DFT results

With TASK on r2SCAN geometries, we obtain for selenium-doped R3m InGaZnO4 with a dopant concentration of 1.4×10²¹ cm⁻³ (11.1% of the gallium sites) (ordered uncharged dopants of point symmetry m, crystal with separate gallium and zinc layers, r2SCAN-optimized lattice of the undoped material, spin-orbit effects ignored) (remark: not checked against measurements; another form is close in energy, and other methods may prefer it) a mean energy of the minority-spin Se p level in the conduction band (above the valence band edge) of 5.31 eV, a bottom of the minority-spin Se p level in the conduction band (above the valence band edge) of 5.21 eV, a top of the minority-spin Se p level in the conduction band (above the valence band edge) of 5.44 eV, a filling of the minority-spin Se p level in the conduction band of 0.0 % and a share on Se of the minority-spin Se p level in the conduction band of 38 %.